DFT-r2SCAN run on yttrium rhodium silicide Y2RhSi2 (No. 12) finished: volume per atom = 19.6 Å³ per atom